{"compound": "an O vacancy with added Cl near the interface of amorphous SiO2 on amorphous InGaZnO4 (model 2)", "system": "1.7 Å into the amorphous SiO2 from interface 1", "method": "r2SCAN meta-GGA", "remark": "one site in one model; includes a wider rearrangement of the stack; a nearby site is lower; a lower state of another sort isn't counted; not checked against measurements", "binding energy Eb referenced to an isolated Cl atom, positive for a bound state, for the Fermi level at the valence band maximum of amorphous InGaZnO4 [eV]": 3.07, "Cl binding energy with EF at midgap of a-InGaZnO4 (free-atom reference, positive = bound) [eV]": 3.83}